Computed values

At the r²SCAN+rVV10 shifted to the HSE06 gap level, K2BiPuS4 (#10) shows a refractive index n (λ → ∞) of 2.33, an ε_∞ of 5.41, a real part of the complex refractive index at 589 nm of 2.44, a double refraction at long wavelengths of 0.206, a birefringence at 589 nm of 0.261 and an absorption threshold for vertical transitions at α = 1 μm⁻¹ of 2.77 eV.

According to r²SCAN shifted to the HSE06 gap, K3NaW2O8 (#15) has a refractive index n (λ → ∞) of 1.73, an ε_∞ of 2.99, a real part of the complex refractive index at 589 nm of 1.75, a double refraction at long wavelengths of 0.023, a birefringence at 589 nm of 0.024 and a constringence of 41.

According to r²SCAN+rVV10 shifted to the HSE06 gap, RbK2GaI4 (P2/m) has a refractive index n (λ → ∞) of 1.90, an ε_∞ of 3.60, a real part of the complex refractive index at 589 nm of 1.97, a double refraction at long wavelengths of 0.013, a birefringence at 589 nm of 0.018 and a constringence of 17.

At the r²SCAN+rVV10 shifted to the HSE06 gap level, ZnPaBr6 (#12) shows a refractive index n (λ → ∞) of 1.93, an ε_∞ of 3.74, a real part of the complex refractive index at 589 nm of 1.98, a double refraction at long wavelengths of 0.074, a birefringence at 589 nm of 0.085 and an absorption threshold for vertical transitions at α = 1 μm⁻¹ of 4.40 eV.

At the r²SCAN+rVV10 shifted to the HSE06 gap level, C19H14F2O5 (#2) shows a refractive index n (λ → ∞) of 1.76, an ε_∞ of 3.10, a real part of the complex refractive index at 589 nm of 1.82, a double refraction at long wavelengths of 0.297, a birefringence at 589 nm of 0.366 and a constringence of 15.

At the r²SCAN shifted to the HSE06 gap level, Li3In(BO3)2 (P21/c) shows a refractive index n (λ → ∞) of 1.67, an ε_∞ of 2.79, a real part of the complex refractive index at 589 nm of 1.69, a double refraction at long wavelengths of 0.057, a birefringence at 589 nm of 0.060 and a constringence of 58.

According to r²SCAN+U shifted to the HSE06 gap, Rb3V2Cl2F5 (#139) has a refractive index n (λ → ∞) of 1.59, an ε_∞ of 2.54, a real part of the complex refractive index at 589 nm of 1.61, a double refraction at long wavelengths of 0.034, a birefringence at 589 nm of 0.037 and a constringence of 61.

At the r²SCAN+rVV10 shifted to the HSE06 gap level, SrZnBr4 (I41/a) shows a refractive index n (λ → ∞) of 1.88, an ε_∞ of 3.53, a real part of the complex refractive index at 589 nm of 1.92, a double refraction at long wavelengths of 0.024, a birefringence at 589 nm of 0.027 and a constringence of 31.

According to r²SCAN+rVV10 shifted to the HSE06 gap, Sr3ScAs3 (Pnma) has a refractive index n (λ → ∞) of 2.78, an ε_∞ of 7.70, a real part of the complex refractive index at 589 nm of 3.53, a double refraction at long wavelengths of 0.079, a birefringence at 589 nm of 0.230 and an absorption threshold for vertical transitions at α = 1 μm⁻¹ of 2.02 eV.

According to r²SCAN+rVV10 shifted to the HSE06 gap, La3NTe3 (#12) has a refractive index n (λ → ∞) of 2.81, an ε_∞ of 7.92, a real part of the complex refractive index at 589 nm of 3.28, a double refraction at long wavelengths of 0.105, a birefringence at 589 nm of 0.131 and an absorption threshold for vertical transitions at α = 1 μm⁻¹ of 2.08 eV.

According to r²SCAN+rVV10 shifted to the HSE06 gap, NaClO2·3H2O (#2) has a refractive index n (λ → ∞) of 1.52, an ε_∞ of 2.30, a real part of the complex refractive index at 589 nm of 1.53, a double refraction at long wavelengths of 0.159, a birefringence at 589 nm of 0.169 and a constringence of 58.

At the r²SCAN+rVV10 shifted to the HSE06 gap level, BaZn2As2 (#70) shows a refractive index n (λ → ∞) of 3.42, an ε_∞ of 11.7, a real part of the complex refractive index at 589 nm of 4.49, a double refraction at long wavelengths of 0.221, a birefringence at 589 nm of 0.469 and an absorption threshold for vertical transitions at α = 1 μm⁻¹ of 1.64 eV.

According to r²SCAN+rVV10 shifted to the HSE06 gap, Rb2AgCrS4 (#70) has a refractive index n (λ → ∞) of 2.31, an ε_∞ of 5.36, a real part of the complex refractive index at 589 nm of 2.44, a double refraction at long wavelengths of 0.400, a birefringence at 589 nm of 0.485 and an absorption threshold for vertical transitions at α = 1 μm⁻¹ of 1.40 eV.

According to r²SCAN shifted to the HSE06 gap, Na3RhH6 (#62) has a refractive index n (λ → ∞) of 1.81, an ε_∞ of 3.27, a real part of the complex refractive index at 589 nm of 1.86, a double refraction at long wavelengths of 0.025, a birefringence at 589 nm of 0.031 and a constringence of 24.

According to r²SCAN+rVV10 shifted to the HSE06 gap, C7H6N2O8 (#5) has a refractive index n (λ → ∞) of 1.85, an ε_∞ of 3.44, a real part of the complex refractive index at 589 nm of 1.95, a double refraction at long wavelengths of 0.353, a birefringence at 589 nm of 0.425 and a constringence of 10.

At the r²SCAN+rVV10 shifted to the HSE06 gap level, Ac2CdN2Br2 (#12) shows a refractive index n (λ → ∞) of 2.23, an ε_∞ of 4.98, a real part of the complex refractive index at 589 nm of 2.32, a double refraction at long wavelengths of 0.051, a birefringence at 589 nm of 0.063 and a constringence of 18.

According to r²SCAN+rVV10 shifted to the HSE06 gap, Fr2PoO3 (#147) has a refractive index n (λ → ∞) of 1.85, an ε_∞ of 3.42, a real part of the complex refractive index at 589 nm of 1.89, a double refraction at long wavelengths of 0.074, a birefringence at 589 nm of 0.085 and a constringence of 27.

At the r²SCAN+rVV10 shifted to the HSE06 gap level, NaTlNpBr6 (#163) shows a refractive index n (λ → ∞) of 1.92, an ε_∞ of 3.70, a real part of the complex refractive index at 589 nm of 2.03, a double refraction at long wavelengths of 0.001, a birefringence at 589 nm of 0.007 and an absorption threshold for vertical transitions at α = 1 μm⁻¹ of 2.45 eV.

According to r²SCAN shifted to the HSE06 gap, Al2GeO4 (Ama2) has a refractive index n (λ → ∞) of 1.75, an ε_∞ of 3.06, a real part of the complex refractive index at 589 nm of 1.78, a double refraction at long wavelengths of 0.091, a birefringence at 589 nm of 0.103 and a constringence of 33.

According to r²SCAN+rVV10 shifted to the HSE06 gap, C10H10Cl10Cu3N2 (#2) has a refractive index n (λ → ∞) of 1.83, an ε_∞ of 3.33, a real part of the complex refractive index at 589 nm of 1.89, a double refraction at long wavelengths of 0.391, a birefringence at 589 nm of 0.472 and a constringence of 15.

According to r²SCAN shifted to the HSE06 gap, Li2PbMgCl6 (#146) has a refractive index n (λ → ∞) of 1.84, an ε_∞ of 3.39, a real part of the complex refractive index at 589 nm of 1.88, a double refraction at long wavelengths of 0.019, a birefringence at 589 nm of 0.020 and a constringence of 29.

At the r²SCAN+rVV10 shifted to the HSE06 gap level, TeSe2 (#3) shows a refractive index n (λ → ∞) of 3.91, an ε_∞ of 15.3, a real part of the complex refractive index at 589 nm of 4.67, a double refraction at long wavelengths of 0.842, a birefringence at 589 nm of 1.055 and an absorption threshold for vertical transitions at α = 1 μm⁻¹ of 1.04 eV.

According to r²SCAN shifted to the HSE06 gap, Bi2PdAuO6 (P21/c) has a refractive index n (λ → ∞) of 3.04, an ε_∞ of 9.24, a real part of the complex refractive index at 589 nm of 3.09, a double refraction at long wavelengths of 0.661, a birefringence at 589 nm of 0.360 and an absorption threshold for vertical transitions at α = 1 μm⁻¹ of 1.43 eV.

At the r²SCAN+U shifted to the HSE06 gap level, K4MnMo3O12 (P-1) shows a refractive index n (λ → ∞) of 1.81, an ε_∞ of 3.26, a real part of the complex refractive index at 589 nm of 1.85, a double refraction at long wavelengths of 0.012, a birefringence at 589 nm of 0.015 and a constringence of 26.